First-principles data

Crystal; Symmetry; Functional; Mass per unit volume [g/cm³]; Mean nearest-neighbour distance [Å]; a-axis length [Å]; Lattice parameter c [Å]; avg. NN distance at the Sn site (6 neighbors) [Å]
Sn₅SSe₃Te; R3m, #160; r2SCAN; 5.834; 2.901; 4.264; 53.70; 3.053